Computed values

At the SevenNet-l3i5 (machine-learned potential) level, Cs4RhPtF12 [P-3m1] (remark: without LO-TO splitting) shows a highest optical phonon frequency at Γ of 550 cm^-1.

At the r²SCAN level, SnSiO4 [Cmmm] (-1% biaxial strain in the (001) plane) (remark: without LO-TO splitting) shows a highest optical phonon frequency at Γ of 879 cm^-1.

At the MACE-MPA-0 (machine-learned potential) level, hexagonal AuAg3In2 [P-6m2] (remark: without LO-TO splitting) shows a highest optical phonon frequency at Γ of 144 cm^-1.

At the PBE level, trigonal InAl2P3 [P3m1] (pressurized to 6 GPa) (remark: without LO-TO splitting) shows a highest optical phonon frequency at Γ of 465 cm^-1.

At the PBE level, Zn2SSe [P3m1] (-3% biaxial strain in the (0001) plane) (remark: without LO-TO splitting) shows a highest optical phonon frequency at Γ of 295 cm^-1.

According to PET-OMat-S (machine-learned potential), trigonal TiMoN2 [P-3m1] (remark: without LO-TO splitting) has a highest optical phonon frequency at Γ of 563 cm^-1.

At the MACE-MPA-0 (machine-learned potential) level, hexagonal Co2Pt2PbGe [P-6m2] (remark: without LO-TO splitting) shows a highest optical phonon frequency at Γ of 187 cm^-1.

According to PBEsol, a sheet of HfSTe (+2.4% biaxial strain in its plane) (remark: without LO-TO splitting) has a highest optical phonon frequency at Γ of 277 cm^-1.